- interstitial F in a stack of amorphous SiO2 between Ru(0001) electrodes with 1.1 more O per nm², 3.5 Å inside the electrode from interface 2, 10.5×10¹³ per cm²: r2SCAN meta-GGA (remark: one site in one model; not checked against measurements) defect formation energy for electrons exchanged with the electrode Fermi level, with respect to F₂ molecules 2.49 eV
- Si(100)-(2×1):H,OH (one of each per dimer, OH at the same end of every dimer in a row), band of the rock of CH3 bonded to Si (mixed with the antisymmetric Si-C stretch of CH3 bonded to Si; the 2nd highest in wavenumber of 3 such; 2 modes per cell) at the reacting site after the step O-H* + SiMe3(NMe2) → O-SiMe3* + HNMe2, 1.2 nm² per periodic cell: DFT (PBEsol) (remark: not checked against measurements; the product may have lower forms; rough, from few k-points) per-cell infrared absorption intensity summed over x and y in the surface plane 58 km/mol
- second transition state in the aqueous cleavage of the Si-Cl bond of SiCl(OH)2-Cl by F⁻, 3 further explicit waters, etchant at 1 mol/L, associative path; at this point: Si-Cl breaks: B3LYP-D4/C-PCM Si(central)–Cl(leaving) bond length 2.571 Å, imaginary frequency magnitude 118 cm⁻¹
- Si(001)-(2×1) with all other surface sites capped by H, reaction BH3(g) → BH2* + H* (dissociative adsorption; BH2 goes to the Ge atom and H to the Si atom) at the two atoms of one dimer (bare Si and bare Ge), in-plane supercell area 2.36 nm²: ωB97M-V//r2SCAN+rVV10 with a CCSD(T) cluster correction (remark: not checked against measurements) adsorption energy of the reactant before it reacts (negative values mean binding) -1.86 eV
- O-terminated TiN(111) with 1 ML O on the sites of the next N layer and H on 1/3 of the O atoms, trimethoxy(propyl)silane adsorbed, in-plane cell area 0.93 nm², pressure of the gas 10 Pa: transition-state theory on r2SCAN+rVV10 (remark: not checked against measurements; includes a surface proton's move) lg θ_eq for molecular adsorption at 250 °C, with no reactions considered -3.9
- pair of neutral P and Re atoms in vacuum, lowest state found, positive when the dipole vector (− to +) points toward Re: scalar-relativistic r2SCAN net electric dipole at a pair distance of 0.25 Å -0.67 D, net electric dipole at a pair distance of 0.3 Å -2.47 D, net electric dipole at a pair distance of 0.35 Å -2.30 D, net electric dipole at a pair distance of 0.4 Å -2.70 D, net electric dipole at a pair distance of 0.45 Å -1.74 D, net electric dipole at a pair distance of 0.5 Å -1.53 D
- gaseous TiCp(OH), name: (cyclopentadienyl)(hydroxo)titanium: B2GP-PLYP-D3(BJ)//ωB97X-D3(BJ) (remark: the singlet is spin-contaminated, so the true gap is probably about twice this) singlet energy relative to the triplet (without ZPE) 0.35 eV
- 4H-silicon carbide, Zn replacing Si, 4H polytype, charge -1, spin 1/2, on the hexagonal site of Si, about Cs symmetry, nucleus: Si with 4 C at 1.85 to 1.89 Å, 1.85 Å from the atom with the most spin: DD-PBE0 on HSE06 geometries (remark: the isotropic part lacks core polarization) isotropic hyperfine constant a(²⁹Si) 20.5 MHz, axial spin-dipolar term b of the ²⁹Si A-tensor (A∥ = a_iso + 2b) 0.22 MHz
- amorphous In-Zn oxide (In:Zn = 1:2), Zn atom (neighbours O at 1.91, 1.94 and 1.95 Å; H at 1.70 Å; nearest metal In at 2.87 Å; 1.7 Å from the defect) at an O vacancy holding one H (charge -1; as H on metal; the missing O was bonded to 2 In and 2 Zn; nearest metals Zn at 1.9 Å, Zn at 2.0 Å, In at 2.2 Å, In at 2.4 Å and Zn at 3.3 Å): HSE06 on r2SCAN geometries (remark: such values missed their lab check; a learned potential made the glass; it may ionize in a larger cell; metals trap two of the electrons, and in HSE06 such forms are almost never as stable as charge +1) ⁶⁷Zn C_Q -16.7 MHz, η_Q 0.61
- the gas-phase dissociative ionization e⁻ + InH2(hmds) → InH(hmds)⁺ + H + 2 e⁻, hmds: bis(trimethylsilyl)amido: B2GP-PLYP-D3(BJ)//ωB97X-D3(BJ) (remark: not checked against measurements) E_th (thermochemical, 0 K) 8.74 eV
- GaN capped with Si₃N₄ on its polar surfaces, Ga atom (bonded to 3 N at 1.86 to 1.88 Å; 0.0 Å from the defect's centre; 1.1 Å into the GaN from the interface at the Ga face (0001) of GaN) at a Ga dangling bond (backed by three N) (charge +1; 1.1 Å into the GaN from the interface at the Ga face (0001) of GaN) in a stack: PBEsol ΔSCF on HSE06 geometries (remark: atoms' shifts narrowly missed their lab check; one small model of the interface) Ga 2p core-level shift relative to the same atom in the defect-free structure 1.23 eV, contribution of initial-state effects to the gallium 2p XPS shift compared with the same atom without the defect 1.22 eV, Ga 2p chemical shift due to final-state effects, relative to the same atom in the defect-free system 0.01 eV
- ferroelectric orthorhombic zirconia, Ni replacing Zr: r2SCAN with HSE06 band edges (remark: less sure for a partly filled d or f shell; an unsure finite-size correction; the host's gap may be too narrow; this method missed its lab check) (2−/4−) thermodynamic transition level above the valence band edge 4.87 eV, (2−/4−) thermodynamic transition level below the conduction band edge 0.63 eV
- amorphous SiO2 with 4.1 OH per nm², C atom (in a molecule with no bond to the surface; bonded to 4 C) of intact adsorbed tBuCOOH, coverage 0.69 per nm²: r2SCAN on r2SCAN+rVV10 geometries (remark: one small patch, and a learned potential made the glass; the surface is metastable, as it has a lower form) net Bader charge of the carbon atom in the ground state 0.05 e, net Bader charge of the core-ionized carbon atom, core-hole charge included -1.00 e, extra electrons in the adsorbate's Bader volumes with the core hole relative to the ground state (overestimate of charge transfer) 0.07
- the gas-phase dissociation GeFCl2 → GeCl2 + F: CCSD(T)//ωB97X-D3(BJ) (remark: not checked against measurements) bond dissociation energy at 0 K 3.17 eV
- oxygen adatom on ruthenium (0001): RPBE (remark: the same calculation in r2SCAN+rVV10 missed its lab check on barriers) hopping barrier along the easiest diffusion direction 0.633 eV
- Ta-doped polar orthorhombic (Pca2_1) HfO₂ with Ta on 12.5% of the cation sites and compensating vacancies on 3.12% of the cation sites, fully relaxed (zero stress), one Hf₂₇Ta₄O₆₄ SQS realization, single ferroelectric domain, Voigt axes 1 ∥ long lattice vector and 3 ∥ P counted from fluorite: r2SCAN meta-GGA (remark: not checked against measurements) piezoelectric strain coefficient d33 -1.5 pm/V, piezoelectric strain coefficient d31 -5.4 pm/V, piezoelectric strain coefficient d32 -2.6 pm/V, piezoelectric strain coefficient d15 -3.4 pm/V, piezoelectric strain coefficient d24 5.2 pm/V, d33,f (clamped film, along c) -3.64 pm/V
- amorphous HfO₂ surface with an OH density of 6.7 nm⁻², H2O adsorbed on a full inhibitor layer of acetylacetone (enol) (bound by Hacac + OH* → C5H7O2* + H2O; 3.3 per nm²), in-plane cell area 1.19 nm²: transition-state theory on rev-vdW-DF2//r2SCAN+rVV10 (remark: r2SCAN+rVV10 missed its lab check on layers' densities and losses; one patch of a glass that a learned potential made) E_a(molecular desorption, 250 °C) in the Arrhenius rate law 0.69 eV, log10 k_des (k_des in s⁻¹) for desorption of the intact molecule at 150 °C 7.9, log10 k_des (k_des in s⁻¹) for desorption of the intact molecule at 250 °C 9.5, log10 k_des (k_des in s⁻¹) for desorption of the intact molecule at 350 °C 10.5, log10 k_des (k_des in s⁻¹) for desorption of the intact molecule at 450 °C 11.3
- pair of neutral In and Hf atoms in vacuum, lowest unrestricted SCF solution located: scalar-relativistic CCSD(T) (remark: unlike r2SCAN's) net unpaired electron count at an internuclear distance of 1.6 Å 1, net unpaired electron count at an internuclear distance of 2.4 Å 1
- wurtzite GaN(0001) capacitor with Ti-terminated TiB₂(0001) electrodes under short-circuit boundary conditions, single-domain film of 8 cation layers, abrupt interfaces, AlB₂-type TiB₂ coherently strained to the film: RPBE on r2SCAN+rVV10 geometries (remark: the same calculation in r2SCAN+rVV10 missed its lab check; the electrode is strained by up to 5.2%; carriers spilled into the film in r2SCAN+rVV10, so barriers and fields reflect a pinned band edge, not the interface; includes any change in the interface's bonding) change in the interfacial barrier E_C − E_F on ferroelectric switching (P away from minus toward the electrode) -0.90 eV
- MoO₂Cl₂···CH₃OH reactant complex on the gas-phase addition pathway to MoO(CH₃O)(OH)Cl₂, calculated as a singlet: ωB97X-D3(BJ) entropy difference ΔS vs. free reactants (298 K, 1 bar) -151.3 J/(mol K), Σq_Hirshfeld (atoms of reactant 1) -0.15 e
- amorphous In-Ga oxide (In:Ga = 3:1), O atom (neighbours In at 2.05 Å (which has 4 O), In at 2.11 Å (6 O), In at 2.13 Å (4 O); 2.97 Å from the defect) at an O vacancy holding one H (charge -1; as H on metal; the missing O was bonded to 2 In and 1 Ga; nearest metals In at 2.0 Å, In at 2.0 Å, In at 3.4 Å, In at 3.4 Å and In at 3.5 Å): HSE06 on r2SCAN geometries (remark: such values missed their lab check; a learned potential made the glass; metals trap two of the electrons, and in HSE06 such forms are almost never as stable as charge +1) C_Q(¹⁷O) 5.60 MHz, η_Q 0.38
- bare amorphous InGaZnO4, surface Ga atom (bonded to 4 O, and to Cl of the adsorbate; 2.1 Å below the adsorbate-free surface's top heavy atom) beside intact adsorbed HfCl4, coverage 0.86 per nm²: r2SCAN+rVV10 (remark: one small patch, and a learned potential made the glass) shortest Ga–O bond length 1.81 Å, maximum Ga–O bond length 1.94 Å, bond length between surface Ga and adsorbate Cl 2.58 Å
- ruthenium aluminide in Pm-3m, #221, [111] tensile test at a constant confining pressure of 8 GPa, other stresses relaxed, stress and strain measured from the hydrostatically compressed state: r2SCAN meta-GGA (remark: run without spin, though a magnetic state lies lower at the highest stress) volume strain ε_V in tension at ε = 1% 0.5 %, volume strain ε_V in tension at ε = 2.5% 1.2 %, volume strain ε_V in tension at ε = 5% 2.4 %, volume strain ε_V in tension at ε = 7.5% 3.5 %, volume strain ε_V in tension at ε = 10% 4.6 %, volume strain ε_V in tension at ε = 12.5% 5.6 %
- Al replacing Si in the TiN(001) / a-SiO₂ / TiN(001) stack with 1.7 O atoms per nm² in excess, mixed N/O site (1 N, 3 O), 2.1 Å from the electrode's outermost plane at interface 1, 8.6×10¹³ cm⁻²: DFT (PBEsol) (remark: one site in one model) defect-to-electrode electron transfer (Bader charge analysis) -0.52, aluminum Bader charge 2.50 e
- a-Ga-Zn-O (cation ratio Ga:Zn = 1:2), Ga atom (bonded to 4 O; 3.02 Å from the defect) at interstitial H (charge -1; as H on metal; nearest metals Zn at 1.6 Å, Zn at 1.7 Å, Zn at 2.9 Å, Ga at 3.0 Å and Zn at 3.2 Å): r2SCAN meta-GGA (remark: such values missed their lab check; a learned potential made the glass; usually not the lowest form at this charge) gallium-71 quadrupolar coupling C_Q -23.2 MHz, η_Q 0.54
- V atom substituting for W in a free-standing 2H-WSe₂ monolayer at +4% biaxial strain: r2SCAN+rVV10 (remark: not checked against measurements) charge-neutral formation energy with respect to bcc vanadium and bcc tungsten -0.51 eV
- copper in Fm-3m, #225, substitutional Ti on the Cu site at the 1/2⟨110⟩ 60° dislocation, Burgers vector b = 1/2⟨110⟩, ξ = ⟨110⟩, glide on (111), linear defect density of 1 per 7.6 Å: DFT (PBEsol) d_NN(Ti) at the dislocation core 2.5 Å, Löwdin atomic charge of Ti at the dislocation core -0.08 e, separation between the most favourable binding site and the centre of the dislocation core 3.5 Å, percentage excess in Voronoi volume at its preferred site in the pristine core 5.9 %
- SiF₂I₂* → SiFI₂* + F* step on the Si-terminated IrSi(011) slab (axes b < a < c): RPBE//rev-vdW-DF2 (remark: not checked against measurements) reaction energy relative to isolated adsorbed species, without coadsorbate interactions -1.63 eV
- shorted FeCAP made of (001)-oriented Pca21 Hf₀.₅Zr₀.₅O₂ and Mo(110) electrodes, 8 cation planes thick, ordered alloy, bcc Mo strained to fit the film, abrupt single-domain model, polarization counted from cubic fluorite, with 1/2 O added and 1/2 H added for each outermost cation at its top interface, polarized toward the top interface: r2SCAN+rVV10 (remark: not checked against measurements) P_⊥(mid-film)/P_⊥(bulk) 98 %
- amorphous multicomponent oxide with In, Ga and Zn cations in a mole ratio of 1:1:2, O atom (bonded to 1 In, 1 Ga and 1 Zn at 1.88 to 2.10 Å), no defects, quench #1: r2SCAN meta-GGA (remark: such values missed their lab check; a learned potential made the glass) C_Q(¹⁷O) 3.03 MHz, η_Q 0.49
- free-standing (001) slab of antipolar orthorhombic (Pbca) Hf₀.₅Zr₀.₅O₂ with 4 cation layers, indices defined for lattice constants 10.0, 5.2, 5.1 Å, hafnium and zirconium occupying alternate planes, nothing adsorbed: one-shot HSE06 on r2SCAN+rVV10 orbitals and geometries (remark: not checked against measurements; the k-mesh can miss a band edge) average ionization potential of the two surfaces 7.84 eV, χ (mean of both faces) 2.71 eV, calculated band gap E_g (counting any surface states) 5.14 eV
- F on O's site in amorphous In-Ga-Zn oxide (In:Ga:Zn = 1:1:4), at an O site originally bonded to Zn at 1.91 Å, Zn at 1.95 Å, Zn at 1.96 Å, In at 2.18 Å: DD-PBE0 (remark: a learned potential made the glass; not checked against measurements; one site in one model) O vacancy filling energy relative to ½F₂ (q = 0 empty, q = +1 filled, E_F at the CBM, negative if exothermic) -4.15 eV, O vacancy filling energy relative to ½F₂ (q = +2 empty, q = +1 filled, E_F at the CBM, negative if exothermic) -5.19 eV